First-principles data

HSE06 predicts that Ag_i diffusion in alpha-Al2O3 [R-3c] (path: the lowest for long-range travel, charge +2) (remark: a rival form or path lies close; the supercell may bias an open shell's anisotropy; not checked against measurements) has a lowest principal value of the migration dipole tensor, P_saddle − ⟨P_ground⟩ with the ground state averaged over its orientations (positive when it dilates the lattice) of -1.1 eV, an intermediate principal value of the saddle-point elastic dipole tensor relative to the orientation-averaged ground state (positive = expansive) of 4.0 eV and a largest principal value of the saddle-point elastic dipole tensor relative to the orientationally averaged ground-state dipole tensor (positive for lattice expansion) of 19.6 eV.
r²SCAN predicts that Sn migration by the interstitial mechanism in wurtzite ZnO [P63mc] (path: the lowest for long-range travel within one plane, charge +2) (remark: a rival form or path lies close; not checked against measurements) has a lowest principal value of the migration dipole tensor, P_saddle − ⟨P_ground⟩ with the ground state averaged over its orientations (positive when it dilates the lattice) of -5.6 eV, an intermediate principal value of the saddle-point elastic dipole tensor relative to the orientation-averaged ground state (positive = expansive) of -3.7 eV and a largest principal value of the saddle-point elastic dipole tensor relative to the orientationally averaged ground-state dipole tensor (positive for lattice expansion) of 0.6 eV.
RPBE gives diffusion of Ir-site Mg via Ir vacancies in fcc Ir (path: the lowest for long-range travel) (remark: the same calculation in PBEsol missed its lab check) a lowest principal value of the migration dipole tensor, P_saddle − ⟨P_ground⟩ with the ground state averaged over its orientations (positive when it dilates the lattice) of -2.6 eV, an intermediate principal value of the saddle-point elastic dipole tensor relative to the orientation-averaged ground state (positive = expansive) of 5.5 eV and a largest principal value of the saddle-point elastic dipole tensor relative to the orientationally averaged ground-state dipole tensor (positive for lattice expansion) of 18.9 eV.
RPBE predicts that diffusion of Pt-site Zr via Pt vacancies in fcc Pt (path: the lowest for long-range travel) (remark: a rival form or path lies close; the same calculation in PBEsol missed its lab check) has a lowest principal value of the migration dipole tensor, P_saddle − ⟨P_ground⟩ with the ground state averaged over its orientations (positive when it dilates the lattice) of -0.8 eV, an intermediate principal value of the saddle-point elastic dipole tensor relative to the orientation-averaged ground state (positive = expansive) of 1.8 eV and a largest principal value of the saddle-point elastic dipole tensor relative to the orientationally averaged ground-state dipole tensor (positive for lattice expansion) of 8.6 eV.
HSE06 predicts that Ag migration by the interstitial mechanism in wurtzite AlN [P63mc] (path: the lowest for long-range travel within one plane, charge +1) (remark: not checked against measurements) has a lowest principal value of the migration dipole tensor, P_saddle − ⟨P_ground⟩ with the ground state averaged over its orientations (positive when it dilates the lattice) of 1.2 eV, an intermediate principal value of the saddle-point elastic dipole tensor relative to the orientation-averaged ground state (positive = expansive) of 3.6 eV and a largest principal value of the saddle-point elastic dipole tensor relative to the orientationally averaged ground-state dipole tensor (positive for lattice expansion) of 4.9 eV.
RPBE predicts that diffusion of Rh-site Cu via Rh vacancies in fcc Rh (path: the lowest for long-range travel) (remark: a rival form or path lies close; the same calculation in PBEsol missed its lab check) has a lowest principal value of the migration dipole tensor, P_saddle − ⟨P_ground⟩ with the ground state averaged over its orientations (positive when it dilates the lattice) of -0.7 eV, an intermediate principal value of the saddle-point elastic dipole tensor relative to the orientation-averaged ground state (positive = expansive) of 0.5 eV and a largest principal value of the saddle-point elastic dipole tensor relative to the orientationally averaged ground-state dipole tensor (positive for lattice expansion) of 9.9 eV.
PBEsol gives Na migration by the interstitial mechanism in zinc-blende SiGe [F-43m] (an ordered alloy, path: the lowest for long-range travel, charge +1) (remark: not checked against measurements) a lowest principal value of the migration dipole tensor, P_saddle − ⟨P_ground⟩ with the ground state averaged over its orientations (positive when it dilates the lattice) of -4.3 eV, an intermediate principal value of the saddle-point elastic dipole tensor relative to the orientation-averaged ground state (positive = expansive) of 5.0 eV and a largest principal value of the saddle-point elastic dipole tensor relative to the orientationally averaged ground-state dipole tensor (positive for lattice expansion) of 5.0 eV.
PBEsol predicts that Ga_i diffusion in 4H-CSi [P63mc] (path: the lowest for long-range travel within one plane, charge +1) (remark: a rival form or path lies close; not checked against measurements) has a lowest principal value of the migration dipole tensor, P_saddle − ⟨P_ground⟩ with the ground state averaged over its orientations (positive when it dilates the lattice) of -0.7 eV, an intermediate principal value of the saddle-point elastic dipole tensor relative to the orientation-averaged ground state (positive = expansive) of 1.6 eV and a largest principal value of the saddle-point elastic dipole tensor relative to the orientationally averaged ground-state dipole tensor (positive for lattice expansion) of 6.7 eV.
PBEsol predicts that diffusion of La-site In via La vacancies in A-La2O3 (path: the lowest for long-range travel within one plane, charge -3) (remark: a rival form or path lies close; not checked against measurements) has a lowest principal value of the migration dipole tensor, P_saddle − ⟨P_ground⟩ with the ground state averaged over its orientations (positive when it dilates the lattice) of -8.0 eV, an intermediate principal value of the saddle-point elastic dipole tensor relative to the orientation-averaged ground state (positive = expansive) of -2.7 eV and a largest principal value of the saddle-point elastic dipole tensor relative to the orientationally averaged ground-state dipole tensor (positive for lattice expansion) of 8.7 eV.
r²SCAN predicts that diffusion of O-site Cl via O vacancies in MgO [Fm-3m] (path: the lowest for long-range travel, charge +3) (remark: a rival form or path lies close; an unconfirmed saddle; not checked against measurements) has a lowest principal value of the migration dipole tensor, P_saddle − ⟨P_ground⟩ with the ground state averaged over its orientations (positive when it dilates the lattice) of -4.2 eV, an intermediate principal value of the saddle-point elastic dipole tensor relative to the orientation-averaged ground state (positive = expansive) of 2.0 eV and a largest principal value of the saddle-point elastic dipole tensor relative to the orientationally averaged ground-state dipole tensor (positive for lattice expansion) of 17.4 eV.
PBEsol gives Re migration by the vacancy mechanism in fluorite-type CoSi2 [Fm-3m] (path: the lowest for long-range travel, on Co's site, paired with a vacancy of Co) (remark: not checked against measurements) a lowest principal value of the migration dipole tensor, P_saddle − ⟨P_ground⟩ with the ground state averaged over its orientations (positive when it dilates the lattice) of -1.5 eV, an intermediate principal value of the saddle-point elastic dipole tensor relative to the orientation-averaged ground state (positive = expansive) of 4.6 eV and a largest principal value of the saddle-point elastic dipole tensor relative to the orientationally averaged ground-state dipole tensor (positive for lattice expansion) of 11.2 eV.
r²SCAN gives La_i diffusion in bixbyite In2O3 (path: the lowest for long-range travel, charge +3) (remark: not checked against measurements) a lowest principal value of the migration dipole tensor, P_saddle − ⟨P_ground⟩ with the ground state averaged over its orientations (positive when it dilates the lattice) of 0.4 eV, an intermediate principal value of the saddle-point elastic dipole tensor relative to the orientation-averaged ground state (positive = expansive) of 13.5 eV and a largest principal value of the saddle-point elastic dipole tensor relative to the orientationally averaged ground-state dipole tensor (positive for lattice expansion) of 18.2 eV.
RPBE gives vacancy-mediated Cu self-diffusion in fcc Cu (path: a nearest-neighbour hop) (remark: the same calculation in PBEsol missed its lab check) a lowest principal value of the migration dipole tensor, P_saddle − ⟨P_ground⟩ with the ground state averaged over its orientations (positive when it dilates the lattice) of -0.6 eV, an intermediate principal value of the saddle-point elastic dipole tensor relative to the orientation-averaged ground state (positive = expansive) of 0.0 eV and a largest principal value of the saddle-point elastic dipole tensor relative to the orientationally averaged ground-state dipole tensor (positive for lattice expansion) of 4.9 eV.
PBEsol gives diffusion of O-site Cl via O vacancies in monoclinic O2Zr (path: the lowest for long-range travel within one plane, charge +3) (remark: a rival form or path lies close; not checked against measurements) a lowest principal value of the migration dipole tensor, P_saddle − ⟨P_ground⟩ with the ground state averaged over its orientations (positive when it dilates the lattice) of -15.2 eV, an intermediate principal value of the saddle-point elastic dipole tensor relative to the orientation-averaged ground state (positive = expansive) of -5.2 eV and a largest principal value of the saddle-point elastic dipole tensor relative to the orientationally averaged ground-state dipole tensor (positive for lattice expansion) of 9.3 eV.
HSE06 gives H migration by the interstitial mechanism in cubic BAs [F-43m] (path: the lowest for long-range travel, charge -1) (remark: not checked against measurements) a lowest principal value of the migration dipole tensor, P_saddle − ⟨P_ground⟩ with the ground state averaged over its orientations (positive when it dilates the lattice) of -12.5 eV, an intermediate principal value of the saddle-point elastic dipole tensor relative to the orientation-averaged ground state (positive = expansive) of -1.8 eV and a largest principal value of the saddle-point elastic dipole tensor relative to the orientationally averaged ground-state dipole tensor (positive for lattice expansion) of 15.8 eV.
PBEsol predicts that Sn_i diffusion in N2OSi2 [Cmc21] (path: the lowest for long-range travel along one line, charge 0) (remark: not checked against measurements) has a lowest principal value of the migration dipole tensor, P_saddle − ⟨P_ground⟩ with the ground state averaged over its orientations (positive when it dilates the lattice) of 1.5 eV, an intermediate principal value of the saddle-point elastic dipole tensor relative to the orientation-averaged ground state (positive = expansive) of 6.7 eV and a largest principal value of the saddle-point elastic dipole tensor relative to the orientationally averaged ground-state dipole tensor (positive for lattice expansion) of 15.9 eV.
PBEsol predicts that Ge migration by the interstitial mechanism in alpha-quartz SiO2 [P3221] (path: the lowest for long-range travel along one line, charge +2) (remark: not checked against measurements) has a lowest principal value of the migration dipole tensor, P_saddle − ⟨P_ground⟩ with the ground state averaged over its orientations (positive when it dilates the lattice) of -3.0 eV, an intermediate principal value of the saddle-point elastic dipole tensor relative to the orientation-averaged ground state (positive = expansive) of -0.2 eV and a largest principal value of the saddle-point elastic dipole tensor relative to the orientationally averaged ground-state dipole tensor (positive for lattice expansion) of 3.0 eV.
HSE06 gives H_i diffusion in beta-N4Si3 (path: the lowest for long-range travel along one line, charge +1) (remark: not checked against measurements) a lowest principal value of the migration dipole tensor, P_saddle − ⟨P_ground⟩ with the ground state averaged over its orientations (positive when it dilates the lattice) of -9.4 eV, an intermediate principal value of the saddle-point elastic dipole tensor relative to the orientation-averaged ground state (positive = expansive) of -2.1 eV and a largest principal value of the saddle-point elastic dipole tensor relative to the orientationally averaged ground-state dipole tensor (positive for lattice expansion) of 6.5 eV.
r²SCAN gives diffusion of Ti-site Nb via Ti vacancies in C54-Si2Ti (path: the lowest for long-range travel) (remark: a rival form or path lies close; not checked against measurements) a lowest principal value of the migration dipole tensor, P_saddle − ⟨P_ground⟩ with the ground state averaged over its orientations (positive when it dilates the lattice) of 0.1 eV, an intermediate principal value of the saddle-point elastic dipole tensor relative to the orientation-averaged ground state (positive = expansive) of 9.8 eV and a largest principal value of the saddle-point elastic dipole tensor relative to the orientationally averaged ground-state dipole tensor (positive for lattice expansion) of 16.7 eV.
RPBE gives diffusion of Mo-site Ag via Mo vacancies in bcc Mo (path: the lowest for long-range travel) (remark: the same calculation in PBEsol missed its lab check) a lowest principal value of the migration dipole tensor, P_saddle − ⟨P_ground⟩ with the ground state averaged over its orientations (positive when it dilates the lattice) of -2.8 eV, an intermediate principal value of the saddle-point elastic dipole tensor relative to the orientation-averaged ground state (positive = expansive) of 0.9 eV and a largest principal value of the saddle-point elastic dipole tensor relative to the orientationally averaged ground-state dipole tensor (positive for lattice expansion) of 3.9 eV.
PBEsol gives F_i diffusion in rutile O2Sn [P42/mnm] (path: the lowest for long-range travel along one line, charge +1) (remark: a rival form or path lies close; not checked against measurements) a lowest principal value of the migration dipole tensor, P_saddle − ⟨P_ground⟩ with the ground state averaged over its orientations (positive when it dilates the lattice) of -5.8 eV, an intermediate principal value of the saddle-point elastic dipole tensor relative to the orientation-averaged ground state (positive = expansive) of -0.7 eV and a largest principal value of the saddle-point elastic dipole tensor relative to the orientationally averaged ground-state dipole tensor (positive for lattice expansion) of 7.2 eV.
HSE06 gives diffusion of O-site C via O vacancies in wurtzite BeO [P63mc] (path: the lowest for long-range travel within one plane, charge 0) (remark: a rival form or path lies close; not checked against measurements) a lowest principal value of the migration dipole tensor, P_saddle − ⟨P_ground⟩ with the ground state averaged over its orientations (positive when it dilates the lattice) of -5.7 eV, an intermediate principal value of the saddle-point elastic dipole tensor relative to the orientation-averaged ground state (positive = expansive) of 8.9 eV and a largest principal value of the saddle-point elastic dipole tensor relative to the orientationally averaged ground-state dipole tensor (positive for lattice expansion) of 13.6 eV.
HSE06 gives Ge migration by the interstitial mechanism in wurtzite GaN [P63mc] (path: the lowest for long-range travel within one plane, charge +2) (remark: a rival form or path lies close; not checked against measurements) a lowest principal value of the migration dipole tensor, P_saddle − ⟨P_ground⟩ with the ground state averaged over its orientations (positive when it dilates the lattice) of -16.4 eV, an intermediate principal value of the saddle-point elastic dipole tensor relative to the orientation-averaged ground state (positive = expansive) of 2.3 eV and a largest principal value of the saddle-point elastic dipole tensor relative to the orientationally averaged ground-state dipole tensor (positive for lattice expansion) of 16.0 eV.
PBEsol gives diffusion of Y-site Si via Y vacancies in cubic O3Y2 (path: the lowest for long-range travel, charge -2) (remark: a rival form or path lies close; not checked against measurements) a lowest principal value of the migration dipole tensor, P_saddle − ⟨P_ground⟩ with the ground state averaged over its orientations (positive when it dilates the lattice) of -19.7 eV, an intermediate principal value of the saddle-point elastic dipole tensor relative to the orientation-averaged ground state (positive = expansive) of -1.0 eV and a largest principal value of the saddle-point elastic dipole tensor relative to the orientationally averaged ground-state dipole tensor (positive for lattice expansion) of 1.0 eV.
RPBE predicts that diffusion of Al-site Nb via Al vacancies in fcc Al (path: the lowest for long-range travel) (remark: the same calculation in PBEsol missed its lab check) has a lowest principal value of the migration dipole tensor, P_saddle − ⟨P_ground⟩ with the ground state averaged over its orientations (positive when it dilates the lattice) of -3.7 eV, an intermediate principal value of the saddle-point elastic dipole tensor relative to the orientation-averaged ground state (positive = expansive) of -1.5 eV and a largest principal value of the saddle-point elastic dipole tensor relative to the orientationally averaged ground-state dipole tensor (positive for lattice expansion) of 6.6 eV.
HSE06 predicts that diffusion of In-site Si via In vacancies in zinc-blende InP (path: the lowest for long-range travel, charge -2) (remark: the same calculation in r2SCAN missed its lab check) has a lowest principal value of the migration dipole tensor, P_saddle − ⟨P_ground⟩ with the ground state averaged over its orientations (positive when it dilates the lattice) of -5.1 eV, an intermediate principal value of the saddle-point elastic dipole tensor relative to the orientation-averaged ground state (positive = expansive) of -4.9 eV and a largest principal value of the saddle-point elastic dipole tensor relative to the orientationally averaged ground-state dipole tensor (positive for lattice expansion) of 4.5 eV.
RPBE gives O_i diffusion in body-centered cubic Ta (path: the lowest for long-range travel) (remark: the same calculation in PBEsol missed its lab check) a lowest principal value of the migration dipole tensor, P_saddle − ⟨P_ground⟩ with the ground state averaged over its orientations (positive when it dilates the lattice) of 2.1 eV, an intermediate principal value of the saddle-point elastic dipole tensor relative to the orientation-averaged ground state (positive = expansive) of 4.4 eV and a largest principal value of the saddle-point elastic dipole tensor relative to the orientationally averaged ground-state dipole tensor (positive for lattice expansion) of 4.4 eV.
r²SCAN predicts that Zn_i diffusion in HfO4Zr [Pc] (an ordered alloy, path: the lowest for long-range travel along one line, charge 0) (remark: a rival form or path lies close; not checked against measurements) has a lowest principal value of the migration dipole tensor, P_saddle − ⟨P_ground⟩ with the ground state averaged over its orientations (positive when it dilates the lattice) of -0.5 eV, an intermediate principal value of the saddle-point elastic dipole tensor relative to the orientation-averaged ground state (positive = expansive) of 3.7 eV and a largest principal value of the saddle-point elastic dipole tensor relative to the orientationally averaged ground-state dipole tensor (positive for lattice expansion) of 13.4 eV.
r²SCAN predicts that P migration by the interstitial mechanism in HfO2 [Pca21] (path: the lowest for long-range travel along one line, charge -1) (remark: a rival form or path lies close; not checked against measurements) has a lowest principal value of the migration dipole tensor, P_saddle − ⟨P_ground⟩ with the ground state averaged over its orientations (positive when it dilates the lattice) of -19.9 eV, an intermediate principal value of the saddle-point elastic dipole tensor relative to the orientation-averaged ground state (positive = expansive) of -3.1 eV and a largest principal value of the saddle-point elastic dipole tensor relative to the orientationally averaged ground-state dipole tensor (positive for lattice expansion) of 13.2 eV.
HSE06 gives C migration by the vacancy mechanism in diamond cubic Si [Fd-3m] (path: the lowest for long-range travel, on Si's site, paired with a vacancy of Si, charge 0) (remark: a change of spin could lower the barrier; a rival form or path lies close; the same calculation in r2SCAN missed its lab check) a lowest principal value of the migration dipole tensor, P_saddle − ⟨P_ground⟩ with the ground state averaged over its orientations (positive when it dilates the lattice) of -5.3 eV, an intermediate principal value of the saddle-point elastic dipole tensor relative to the orientation-averaged ground state (positive = expansive) of -3.2 eV and a largest principal value of the saddle-point elastic dipole tensor relative to the orientationally averaged ground-state dipole tensor (positive for lattice expansion) of 14.0 eV.
HSE06 gives Sn_i diffusion in diamond-cubic Ge [Fd-3m] (path: the lowest for long-range travel, charge +2) (remark: a rival form or path lies close; the same calculation in r2SCAN missed its lab check) a lowest principal value of the migration dipole tensor, P_saddle − ⟨P_ground⟩ with the ground state averaged over its orientations (positive when it dilates the lattice) of -2.2 eV, an intermediate principal value of the saddle-point elastic dipole tensor relative to the orientation-averaged ground state (positive = expansive) of -2.2 eV and a largest principal value of the saddle-point elastic dipole tensor relative to the orientationally averaged ground-state dipole tensor (positive for lattice expansion) of 3.5 eV.
HSE06 gives Br_i diffusion in diamond (C) (path: the lowest for long-range travel, charge -1) (remark: depends on the cell's size; the same calculation in r2SCAN missed its lab check) a lowest principal value of the migration dipole tensor, P_saddle − ⟨P_ground⟩ with the ground state averaged over its orientations (positive when it dilates the lattice) of -41.2 eV, an intermediate principal value of the saddle-point elastic dipole tensor relative to the orientation-averaged ground state (positive = expansive) of 5.1 eV and a largest principal value of the saddle-point elastic dipole tensor relative to the orientationally averaged ground-state dipole tensor (positive for lattice expansion) of 21.4 eV.